[RPBE] 4-atom Ti nucleus on an Ag(111) substrate, lowest-energy structure found, unreacted with the surface (remark: the same calculation in r2SCAN+rVV10 missed its lab check): island binding energy per atom with respect to well-separated adatoms (> 0 if bound) = 1.09 eV, binding energy of one atom to the rest of the adsorbed cluster, relative to an isolated adatom (positive if bound) = 1.31 eV, excess energy per atom relative to the bulk metal = 1.57 eV, average energy per atom needed to remove all atoms of the cluster from the surface to vacuum as free atoms = 3.24 eV, energy required to break up into separate 2- and 2-atom clusters on the surface = 1.87 eV
[HISS] 3C-SiC [F-43m], Fe on Si's site, net spin 3 μB at charge +1 and 4 μB at charge 0 (remark: this method missed its lab check): ε(+1/0) − E_v = 0.62 eV, E_c − ε(+1/0) = 2.13 eV
[HSE06] copper on the gallium site near the interface of a-Al₂O₃ on a-InGa₃Zn₂O₈, interface 1, depth 0.4 Å into a-InGa₃Zn₂O₈, 4 oxygen neighbors (remark: one site in one model; includes a wider rearrangement of the stack; involves a charge at which the stack's own anions bond to each other; not converged with the cell's size; an unsure charge correction; a broken-symmetry spin state; its depth differs with its charge): defect level (+4/-1) above E_V of a-InGa₃Zn₂O₈ = 1.35 eV, (+4/-1) charge transition level below the CBM of amorphous InGa₃Zn₂O₈ = 1.51 eV, defect level (+4/-1) above E_V of a-Al₂O₃ = 1.09 eV, (+4/-1) charge transition level below the CBM of amorphous Al₂O₃ = 4.35 eV
[ωB97M-V/SMD//B3LYP-D4] first transition state in the aqueous oxidation of the Si-Si bond of Si(OH)3-Si(GeH3)3 (a cluster model of SiGe) by peracetic acid, 3 further explicit waters, etchant at 1 mol/L, multistep oxidation; at this point: Si-O forms and H transfer: Wiberg index of the scissile Si–Si bond to the leaving group = 0.85, IAO partial charge of the central Si = 1.56 e, IAO charge q(Si) of the leaving atom = -0.14 e, WBI of the forming Si–O bond = 0.24
[r2SCAN] amorphous Ga-Zn mixed oxide with a molar Ga-to-Zn ratio of 1:1, Ga atom (bonded to 4 O; 3.94 Å from the defect) at an O vacancy holding one H (charge -1; as H on metal; the missing O was bonded to 1 Ga and 2 Zn; nearest metals Zn at 1.5 Å, Zn at 2.1 Å, Ga at 2.7 Å, Ga at 2.9 Å and Ga at 3.4 Å) (remark: not checked against measurements; a learned potential made the glass; metals trap two of the electrons; without the cell's charged background, about 0.2 eV higher per unit of positive charge; with the core hole its sign may differ): initial-state Ga 1s core-level binding energy shift relative to the Ga average in the defect-free film = 0.05 eV, change in the atom's initial-state Ga 1s binding energy on introducing the defect = 0.02 eV
[r2SCAN on r2SCAN+rVV10 geometries] freestanding GaN thin film with (0001) orientation and 7 cation layers derived from the wurtzite structure (P63mc), 2×2 surface cell, positive face with 3 OH⁻ added, negative face with 3 H⁺ added, 1 In replacing Ga per 35 Å² cell, located in the positive face's outermost cation layer (remark: not checked against measurements): solution energy (taking up wurtzite InN and giving off wurtzite GaN) = -0.813 eV per In
[transition-state theory on PBEsol with r2SCAN+rVV10's prefactor] H/Al(110) (single adatom) (remark: the same calculation in r2SCAN+rVV10 missed its lab check on barriers): single-path hopping rate in the most favourable direction at 25 °C = 1e+10 s⁻¹, single-path hopping rate in the most favourable direction at 100 °C = 4e+10 s⁻¹, single-path hopping rate in the most favourable direction at 250 °C = 1.9e+11 s⁻¹, single-path hopping rate in the most favourable direction at 400 °C = 4.8e+11 s⁻¹
[LAK on r2SCAN geometries] amorphous Ga-Zn mixed oxide with a molar Ga-to-Zn ratio of 2:1, O atom (bonded to 3 Ga; 3.38 Å from the defect) at an O vacancy with two H 3.4 and 5.8 Å away (charge +2; as one H on metal and a hydroxyl; the missing O was bonded to 2 Ga and 1 Zn; the metals nearest to the vacant site are Ga at 1.7 Å, Ga at 2.0 Å, Zn at 2.2 Å, Ga at 3.3 Å and Zn at 3.4 Å) (remark: such values missed their lab check; a learned potential made the glass; includes a lasting rearrangement of the glass): C_Q(¹⁷O) = 5.38 MHz
[r2SCAN+rVV10//rev-vdW-DF2] reaction Sc(N(CH3)2)3(g) + SiH2Cl2(g) → ScSi(s) + 3 CH3NCH2(g) + 3/2 H2(g) + 2 HCl(g) (remark: this method missed its lab check, putting depositions too far uphill): electronic contribution to the reaction energy = 4.65 eV, ΔG at 200 °C with each gas at 1 bar = 1.29 eV, ΔG at 300 °C with each gas at 1 bar = 0.69 eV, ΔG at 400 °C with each gas at 1 bar = 0.09 eV
[HISS] zinc-blende GaP [F-43m], vacancy of P, net spin 0 μB at charge +3 and 1 μB at charge +2 (remark: one charge is never the lowest (negative U); such values missed their lab check): Franck–Condon energy E_FC in final charge state +3, from the ground-state geometry of initial charge state +2 = 0.46 eV, Huang–Rhys factor in charge state +3, starting from the geometry of charge state +2 = 29, accepting-mode phonon energy ħΩ for charge state +3, along the +3/+2 configuration coordinate = 15 meV, Franck–Condon energy E_FC in final charge state +2, from the ground-state geometry of initial charge state +3 = 0.35 eV, Huang–Rhys factor in charge state +2, starting from the geometry of charge state +3 = 24, accepting-mode phonon energy ħΩ for charge state +2, along the +3/+2 configuration coordinate = 14 meV
[rev-vdW-DF2] amorphous Si₃N₄ at surface coverages of 4.3 nm⁻² for NH₂ and 4.3 nm⁻² for NH, band of the symmetric N-H stretch of weakly hydrogen-bonded NH2 bonded to Si (one mode per cell) at the reacting site after the step N-H* + Hf(NMe2)4 → N-Hf(NMe2)3* + HNMe2, in-plane cell area of 1.2 nm² (remark: not checked against measurements; one small patch, and a learned potential made the glass; the product may have lower forms): surface-normal component of the infrared intensity per cell = 1.3 km/mol
[r2SCAN on HSE06 geometries] monoclinic HfO2 [P21/c], S on O's site next to Sr on Hf's site, charge -1, spin 1/2, on the O site with 3 Hf at a mean 2.08 Å, about C1 symmetry, nucleus: O with 3 Hf at 2.09 to 2.15 Å, 2.56 Å from the atom with the most spin (remark: this charge is never the stable one; the sign means little, as η is near 1): eQV_zz/h at the ¹⁷O nucleus = 1.25 MHz